DFT results

| Crystal | Symmetry | System | Method | Remark | Result |
|---|---|---|---|---|---|
| hexagonal BN | - | vacancy–C defect pair (Vac<sub>B</sub>–C<sub>B</sub>), at the measured lattice, charge -1, spin 1/2, about Cs symmetry, nucleus: B with 3 N at 1.38 to 1.47 Å, 2.86 Å from the atom with the most spin | r2SCAN on HSE06 geometries | - | ¹¹B nuclear quadrupole coupling eQV_zz/h 3.64 MHz; local spin population from Voronoi analysis -0.006 electrons |
| bare Ir(111) surface | - | band of the bend of CH bonded to two C, Ir and Pt (mixed with the bend of CH bonded to two C and Pt; twist of CH2 bonded to C and Ir; the 2nd highest in wavenumber of 5 such; one mode per cell) at the reacting site after the step Pt(MeCp)Me3 → C9H15Pt* + H* (Pt(MeCp)Me3 dissociates at a C-H bond of the ring's methyl), 1.0 nm² cell | r2SCAN+rVV10 | the product may have lower forms | fraction of the band's vibrational character from the assigned motion 43 % |
| monoclinic ZrO<sub>2</sub> | P2<sub>1</sub>/c | Si–Nb defect pair (Si<sub>Zr</sub>–Nb<sub>Zr</sub>), charge 0, spin 1/2, about C1 symmetry, nucleus: Nb with 7 O at 2.00 to 2.51 Å, part of the defect and with the most spin | HSE06 hybrid DFT | transition-metal guests' couplings missed their lab check; much of the isotropic part may be the PAW potential's error; the PAW potential put a test molecule's isotropic part far off; the orbital term is left out, and may be large | ⁹³Nb isotropic hyperfine coupling constant -259 MHz |
| Pt(CH3)3Cp adsorbed on Si-terminated PtSi(011) (axes b < a < c) precovered with 15.8 Si per nm² | - | 1.58 nm² cell | rev-vdW-DF2 | the search may have missed a lower arrangement of the layer | largest Pt-C bond length inside the adsorbate 2.35 angstrom; r<sub>max</sub>(C–C), adsorbate-internal bonds 1.44 angstrom |